{"formula": "monoclinic Sc₂GaAlN₄", "sg": "#10", "case": "+2% uniaxial strain along [100]", "xc": "GGA-PBEsol", "average volume per atom [Å^3/atom]": 10.1}
{"formula": "cubic Pd₂AlSn₃", "sg": "#224", "xc": "PET-OMAD-S (machine-learned potential)", "average volume per atom [Å^3/atom]": 20.8}
{"formula": "orthorhombic PbGeSi₄", "sg": "#44", "xc": "GGA-PBEsol", "average volume per atom [Å^3/atom]": 23.2}
{"formula": "rhombohedral Cu₂SnCl₆", "sg": "#146", "case": "+3% biaxial strain in the (0001) plane", "xc": "PET-OMAD-S+D3(BJ) (machine-learned potential)", "average volume per atom [Å^3/atom]": 22.4}